First-principles data

compound & space group & case & theory & remark & result \\
\hline
SiH3SiH2 adsorbed on Ni/Si-terminated NiSi(111) precovered with 0.6 iPr-dad per nm² & - & 1.54 nm² cell, iPr-dad: 1,4-diisopropyl-1,4-diazabutadiene & r2SCAN+rVV10//rev-vdW-DF2 & the same calculation in rev-vdW-DF2 missed its lab check on clean surfaces & formation energy (against SiH4(g) and H2(g)) -1.12 eV \\
Zn_Al near the a-Al$_{2}$O$_{3}$/a-InGa$_{3}$Zn$_{2}$O$_{8}$ interface & - & 2.0 Å into the amorphous Al2O3 from interface 2, at a site bonded to 4 O, Fermi level at the VBM of amorphous InGa3Zn2O8, against hcp Zn and fcc Al & HISS & one site in one model; a hybrid's energy for a metal is a doubtful reference; not checked against measurements & formation energy (charge 0) 5.70 eV; formation energy (charge -1) 7.80 eV \\
CoCl* on CoSi$_{2}$(111) (Si-terminated) with 10.8 H per nm² pre-adsorbed & - & slab cell with a surface area of 1.12 nm² & r2SCAN+rVV10//rev-vdW-DF2 & the same calculation in rev-vdW-DF2 missed its lab check on clean surfaces & formation energy (against Co(s), HCl(g) and H2(g)) -1.08 eV; change in adsorption energy from the clean surface (positive if weaker) -0.03 eV \\
interstitial Cl near the interface of HfO2/SiO2 on Si(001) (model 2) & - & 1.7 Å into the amorphous SiO2 from interface 4, the lower (001) face of Si against SiO2, bonded to 1 Si at charge +1, bonded to 1 Hf + 1 Si at charge -1, Fermi level at the VBM of Si, against Cl2 molecules & HISS & one site in one model; its rebonding leaves an atom further out short of a bond; not converged with the cell's size; not checked against measurements & formation energy (charge +1) -1.00 eV \\
TaCl* on TaSi$_{2}$(10$\bar{1}$2) (Si-terminated) with 5.2 Cl per nm² pre-adsorbed & - & slab cell with a surface area of 1.53 nm² & r2SCAN+rVV10//rev-vdW-DF2 & the same calculation in rev-vdW-DF2 missed its lab check on clean surfaces; the layer rearranges into a higher form than its reference, and a lower one may exist & formation energy (against Ta(s), HCl(g) and H2(g)) -1.49 eV; change in adsorption energy from the clean surface (positive if weaker) 0.41 eV \\
O vacancy in the near-interface region of amorphous SiO$_{2}$ on a single MoS$_{2}$ layer & - & 5.5 Å from interface 2 on the amorphous SiO$_{2}$ side, site bound to 2 Si, Fermi energy at the valence band edge of the MoS$_{2}$ monolayer, chemical potential from molecular O$_{2}$ & HSE06+D3(BJ) & one site in one model; not converged with the cell's size; not checked against measurements & formation energy (charge +2) 7.03 eV \\
dinickel silicide & No. 62 & neutral vacancy on the Ni sublattice (V$_\text{Ni}$), chemical-potential range limited by precipitation of the pure elements or by vacancies forming spontaneously, without other compounds as competing phases & r²SCAN & not checked against measurements & formation energy (Ni-rich) 1.15 eV; formation energy (Si-rich) 0.36 eV \\
In_Al near the a-Al$_{2}$O$_{3}$/a-In$_{3}$GaZn$_{2}$O$_{8}$ interface & - & 2.0 Å into the amorphous Al2O3 from interface 2, at a site bonded to 4 O, Fermi level at the VBM of amorphous In3GaZn2O8, against tetragonal In and fcc Al & r²SCAN & one site in one model; not checked against measurements & formation energy (charge 0) 4.53 eV \\